{"formula": "rutile SnO2", "sg": "P42/mnm", "case": "F on O's site, charge +1", "xc": "GGA-PBEsol", "nearest-neighbor F–Sn distance [angstrom]": 2.19, "spring constant for stretching between fluorine and the closest tin atom [eV/Å²]": 1.8, "2nd to 3rd shortest F–Sn interatomic distance [angstrom]": 2.21, "radial force constant k_r between F and each of the 2nd to 3rd closest neighbouring Sn atoms [eV/Å²]": 1.9, "nearest-neighbor F–O distance [angstrom]": 2.59, "spring constant for stretching between fluorine and the closest oxygen atom [eV/Å²]": 3.3}